| formula | symmetry | system | method | remark | result |
|---|---|---|---|---|---|
| Ru | P63/mmc, #194 | bound vacancy–fluorine pair, vacancies in equilibrium, under 1 bar of F2, if no compound forms | r2SCAN+rVV10 on rescaled r2SCAN geometries | not checked against measurements | log10 of the solubility in F atoms per host atom (100 °C) -27.1; log10 of the solubility in F atoms per host atom (400 °C) -16.7; log10 of the solubility in F atoms per host atom (800 °C) -11.8 |
| ZrN | Fm-3m, #225 | F in an interstitial position, under 1 bar each of HF and H2, if no compound forms | RPBE on rescaled r2SCAN geometries | not checked against measurements | log10 of the solubility in F atoms per host atom (100 °C) -47.7; log10 of the solubility in F atoms per host atom (400 °C) -28.8; log10 of the solubility in F atoms per host atom (800 °C) -19.9 |
| Cu | Fm-3m | F trapped at a vacancy, vacancies in equilibrium, under 1 bar each of HF and H2, if no compound forms | r2SCAN+rVV10 on rescaled r2SCAN geometries | not checked against measurements; it has a very soft mode at the vacancy, so its vibrations are rough | log10 of the solubility in F atoms per host atom (100 °C) -29.6; log10 of the solubility in F atoms per host atom (400 °C) -17.4; log10 of the solubility in F atoms per host atom (800 °C) -11.6 |
| IrO2 | P42/mnm, #136 | F in an interstitial position, under 1 bar each of HF and H2, if no compound forms | PBEsol on rescaled r2SCAN geometries | not checked against measurements | log10 of the solubility in F atoms per host atom (100 °C) -66.8; log10 of the solubility in F atoms per host atom (400 °C) -39.2; log10 of the solubility in F atoms per host atom (800 °C) -26.3 |
| HfN | Fm-3m | interstitial F, under 1 bar each of HF and H2, if no compound forms | PBEsol on rescaled r2SCAN geometries | not checked against measurements | log10 of the solubility in F atoms per host atom (100 °C) -50.2; log10 of the solubility in F atoms per host atom (400 °C) -30.2; log10 of the solubility in F atoms per host atom (800 °C) -20.8 |
| Ta | Im-3m, #229 | bound vacancy–fluorine pair, vacancies in equilibrium, under 1 bar of F2, if no compound forms | PBEsol on rescaled r2SCAN geometries | not checked against measurements; beyond the dilute limit, so only a formal value | log10 of the solubility in F atoms per host atom (100 °C) -0.7; log10 of the solubility in F atoms per host atom (400 °C) -1.8 |
| Ir | Fm-3m, #225 | bound vacancy–fluorine pair, vacancies in equilibrium, under 1 bar each of HF and H2, if no compound forms | RPBE on rescaled r2SCAN geometries | not checked against measurements | log10 of the solubility in F atoms per host atom (100 °C) -66.1; log10 of the solubility in F atoms per host atom (400 °C) -38.0; log10 of the solubility in F atoms per host atom (800 °C) -24.9 |
| RuAl | Pm-3m, #221 | F in an interstitial position, under 1 bar each of HF and H2, if no compound forms | PBEsol on rescaled r2SCAN geometries | not checked against measurements | log10 of the solubility in F atoms per host atom (100 °C) -57.3; log10 of the solubility in F atoms per host atom (400 °C) -33.5; log10 of the solubility in F atoms per host atom (800 °C) -22.3 |
| Pt | Fm-3m, #225 | bound vacancy–fluorine pair, vacancies in equilibrium, under 1 bar of F2, if no compound forms | r2SCAN meta-GGA | not checked against measurements; run without spin, though r2SCAN would give the crystal moments | log10 of the solubility in F atoms per host atom (100 °C) -7.0; log10 of the solubility in F atoms per host atom (400 °C) -5.3; log10 of the solubility in F atoms per host atom (800 °C) -4.4 |
| W | Pm-3n | interstitial F, under 1 bar each of HF and H2, if no compound forms | RPBE on rescaled r2SCAN geometries | not checked against measurements | log10 of the solubility in F atoms per host atom (100 °C) -74.7; log10 of the solubility in F atoms per host atom (400 °C) -43.6; log10 of the solubility in F atoms per host atom (800 °C) -29.0 |
| RuSi | Pm-3m | interstitial F, under 1 bar of F2, if no compound forms | PBEsol on rescaled r2SCAN geometries | not checked against measurements | log10 of the solubility in F atoms per host atom (100 °C) -40.1; log10 of the solubility in F atoms per host atom (400 °C) -24.0; log10 of the solubility in F atoms per host atom (800 °C) -16.5 |
| TiN | Fm-3m, #225 | F in an interstitial position, under 1 bar of F2, if no compound forms | r2SCAN+rVV10 on rescaled r2SCAN geometries | not checked against measurements | log10 of the solubility in F atoms per host atom (100 °C) -36.6; log10 of the solubility in F atoms per host atom (400 °C) -22.5; log10 of the solubility in F atoms per host atom (800 °C) -15.9 |
| IrAl | Pm-3m, #221 | F in an interstitial position, under 1 bar each of HF and H2, if no compound forms | RPBE on rescaled r2SCAN geometries | not checked against measurements; the real crystal is probably full of vacancies, unlike this ideal one | log10 of the solubility in F atoms per host atom (100 °C) -68.0; log10 of the solubility in F atoms per host atom (400 °C) -39.5; log10 of the solubility in F atoms per host atom (800 °C) -26.2 |
| Rh | Fm-3m, #225 | bound vacancy–fluorine pair, vacancies in equilibrium, under 1 bar each of HF and H2, if no compound forms | r2SCAN meta-GGA | not checked against measurements | log10 of the solubility in F atoms per host atom (100 °C) -52.2; log10 of the solubility in F atoms per host atom (400 °C) -30.0; log10 of the solubility in F atoms per host atom (800 °C) -19.7 |
| Ti | P63/mmc, #194 | bound vacancy–fluorine pair, vacancies in equilibrium, under 1 bar of F2, if no compound forms | r2SCAN+rVV10 on rescaled r2SCAN geometries | not checked against measurements; beyond the dilute limit, so only a formal value | log10 of the solubility in F atoms per host atom (100 °C) 27.1; log10 of the solubility in F atoms per host atom (400 °C) 13.5; log10 of the solubility in F atoms per host atom (800 °C) 7.2 |
| Co | Fm-3m | interstitial F, ferromagnetic, under 1 bar each of HF and H2, if no compound forms | RPBE | not checked against measurements | log10 of the solubility in F atoms per host atom (100 °C) -59.1; log10 of the solubility in F atoms per host atom (400 °C) -34.7; log10 of the solubility in F atoms per host atom (800 °C) -23.3 |
| NiAl | Pm-3m | interstitial F, under 1 bar of F2, if no compound forms | r2SCAN+rVV10 on rescaled r2SCAN geometries | not checked against measurements | log10 of the solubility in F atoms per host atom (100 °C) -4.8; log10 of the solubility in F atoms per host atom (400 °C) -4.2; log10 of the solubility in F atoms per host atom (800 °C) -3.9 |
| Pd2Si | P-62m, #189 | F in an interstitial position, under 1 bar each of HF and H2, if no compound forms | r2SCAN meta-GGA | not checked against measurements | log10 of the solubility in F atoms per host atom (100 °C) -24.4; log10 of the solubility in F atoms per host atom (400 °C) -15.6; log10 of the solubility in F atoms per host atom (800 °C) -11.4 |
| Ru2Al3 | I4/mmm, #139 | F in an interstitial position, under 1 bar of F2, if no compound forms | PBEsol on rescaled r2SCAN geometries | not checked against measurements; beyond the dilute limit, so only a formal value | log10 of the solubility in F atoms per host atom (100 °C) -1.4 |
| TaN | P-6m2 | interstitial F, under 1 bar of F2, if no compound forms | r2SCAN meta-GGA | not checked against measurements | log10 of the solubility in F atoms per host atom (100 °C) -17.7; log10 of the solubility in F atoms per host atom (400 °C) -12.1; log10 of the solubility in F atoms per host atom (800 °C) -9.5 |
| Ni | Fm-3m | interstitial F, ferromagnetic, under 1 bar each of HF and H2, if no compound forms | RPBE | not checked against measurements | log10 of the solubility in F atoms per host atom (100 °C) -63.0; log10 of the solubility in F atoms per host atom (400 °C) -37.0; log10 of the solubility in F atoms per host atom (800 °C) -24.8 |
| AuAl2 | Fm-3m | interstitial F, under 1 bar each of HF and H2, if no compound forms | RPBE on rescaled r2SCAN geometries | not checked against measurements | log10 of the solubility in F atoms per host atom (100 °C) -18.6; log10 of the solubility in F atoms per host atom (400 °C) -11.8; log10 of the solubility in F atoms per host atom (800 °C) -8.6 |